GGA-PBEsol predicts that HgZnSTe (I212121) has a calculated bandgap energy of 0.27 eV.

HSE06 predicts that IrPtGe4 (P4/mmm) has a density of electronic states g(E) within roughly 0.2 eV on either side of the Fermi level of 0.165 states/eV per atom.

r²SCAN predicts that cuprite (dicopper oxide) (+3% uniaxial strain along [110], other dimensions held) has a strain energy of 4.796 meV per atom and a stress along the uniaxial loading direction (positive for tension) of 3.978 GPa.

r²SCAN gives InGa3Sb4 (P3m1) a lowest optical phonon frequency at Γ (imaginary shown as negative) of 31.87 cm-1, an orientation-averaged phonon thermal conductivity at 300 K of 13.80 W m-1 K-1, a phonon thermal conductivity perpendicular to the c-axis at 300 K of 15.23 W m-1 K-1 and a lattice thermal conductivity (κ_xx + κ_yy + κ_zz)/3 at 300 K with one isotope per element of 14.00 W m-1 K-1.

GGA-PBEsol gives PtNi3 (R-3m) a density of electronic states g(E) within roughly 0.2 eV on either side of the Fermi level of 1.586 states/eV per atom, a Fermi velocity averaged over the Fermi surface of 2.696 10⁵ m/s, a spin polarisation of the electronic states near the Fermi level of -76.73 % and a maximum spin magnetic moment on a single atom of 0.737 μ_B.

HSE06 predicts that Be2Si2PAs3 (C2) has a cell length a of 11.75 Å, a lattice parameter b of 5.273 Å, a cell parameter along the c axis of 5.267 Å, a mass per unit volume of 3.752 g/cm3, a mean nearest-neighbor separation of 2.227 Å and a cell angle beta (conventional cell) of 116.5 deg.

In experiments on unstrained Si (open-framework Si24, Cmcm), the band gap is 1.3 eV (quasidirect). DD-r²SCANH gives open-framework elemental silicon (Si24) (Cmcm) (+1.6% uniaxial strain along [010], other dimensions held) a calculated bandgap energy of 1.14 eV.

LDA gives SrSn4Se2S3 (Imm2) (remark: doubtful: it includes the strain energy of another functional's geometry) a SrSn4Se5–SrSn4S5 mixing energy (Immm endmembers as reference) of 6.448 meV per atom.

GGA-PBEsol gives Cu2TaNbO6 (C2/m) a direction-averaged optical dielectric constant of 5.966 and a long-wavelength refractive index n_∞ averaged over polarisation directions of 2.442.

GGA-PBEsol gives Co2PtPdSi2 (P4mm) (+1.5% uniaxial strain along [110]) a lowest optical phonon frequency at Γ (imaginary shown as negative) of 94.20 cm-1.

GGA-PBEsol gives MgHgTe2 (P3m1) (at 4 GPa) (remark: without LO-TO splitting) a highest optical phonon frequency at Γ of 281 cm-1.

GW (G0W0 from r²SCAN) predicts that MgCd5S2Te4 (P3m1) (at 3 GPa) has a calculated minimum direct band gap of 1.242 eV.